Calculated properties

* gas-phase dissociation MoOCl(NEt2)⁻ → MoCl(NEt2) + O⁻: ωB97M-V//ωB97X-D3(BJ) (remark: not checked against measurements) 0 K dissociation energy 6.38 eV
* gas-phase dissociation GaMe(Me-amd)⁻ → Ga(Me-amd)⁻ (rearranged) + CH3, Me-amd: N,N'-dimethylacetamidinato: ωB97M-V//ωB97X-D3(BJ) (remark: not checked against measurements) 0 K dissociation energy 2.35 eV
* the gas-phase dissociation CoMe(CO)⁺ → Co(CO) + CH3⁺: ωB97M-V//ωB97X-D3(BJ) (remark: not checked against measurements; spin-contaminated) 0 K dissociation energy 4.81 eV
* rearranged NiI(NH2)⁺ → Ni(NH2)⁺ + I (gas phase): ωB97M-V//ωB97X-D3(BJ) (remark: not checked against measurements; a ground state's spin is unsure) 0 K dissociation energy 1.48 eV
* gas-phase dissociation CoH(chd)⁻ → Co(chd) + H⁻, chd: 1,3-cyclohexadiene: ωB97M-V//ωB97X-D3(BJ) (remark: not checked against measurements; a ground state's spin is unsure) 0 K dissociation energy 3.08 eV
* gas-phase fragmentation of precursor ion Ti(SH)2⁺ to product ion Ti(SH)⁺ and neutral SH: ωB97M-V//ωB97X-D3(BJ) (remark: not checked against measurements) 0 K dissociation energy 2.78 eV
* gas-phase dissociation Y(MeCp)2⁺ → Y(MeCp)⁺ + MeCp: ωB97M-V//ωB97X-D3(BJ) (remark: not checked against measurements) 0 K dissociation energy 4.95 eV
* fragmentation of gas-phase Bi(NH2)3⁺ to NH2⁺ and neutral Bi(NH2)2: ωB97M-V//ωB97X-D3(BJ) (remark: not checked against measurements) 0 K dissociation energy 5.46 eV
* gas-phase dissociation ZrF3(NMe2)⁻ → ZrF3 + NMe2⁻: ωB97M-V//ωB97X-D3(BJ) (remark: not checked against measurements) 0 K dissociation energy 3.61 eV
* fragmentation pathway [GeH2(SiH3)]⁺ → GeH(SiH3) + [H]⁺ (gas phase): ωB97M-V//ωB97X-D3(BJ) (remark: not checked against measurements) 0 K dissociation energy 8.53 eV
* gas-phase dissociation Ge(O)Me2⁻ → GeMe2 + O⁻: ωB97M-V//ωB97X-D3(BJ) (remark: not checked against measurements; a structure keeps a stray imaginary mode) 0 K dissociation energy 3.85 eV
* gas-phase dissociation Ir(hfac)(CO)2⁻ → Ir(CO)2 + hfac⁻, hfac: hexafluoroacetylacetonato: ωB97M-V//ωB97X-D3(BJ) (remark: not checked against measurements) 0 K dissociation energy 2.57 eV
* gas-phase elimination of an atomic hydrogen anion from Zr(O)H2⁻ to leave Zr(O)H: ωB97M-V//ωB97X-D3(BJ) (remark: not checked against measurements) 0 K dissociation energy 3.59 eV
* gas-phase reaction SiH(NSi2H6)⁻ → Si(NSi2H6)⁻ + H: ωB97M-V//ωB97X-D3(BJ) (remark: not checked against measurements) 0 K dissociation energy 3.17 eV
* the gas-phase dissociation CH2=CF⁻ → CH2C + F⁻, parent molecule: 1-fluorovinyl radical: ωB97M-V//ωB97X-D3(BJ) (remark: not checked against measurements) 0 K dissociation energy 2.04 eV
* gas-phase reaction MnI(CO)⁻ → Mn(CO)⁻ + I: ωB97M-V//ωB97X-D3(BJ) (remark: not checked against measurements; spin-contaminated) 0 K dissociation energy 3.69 eV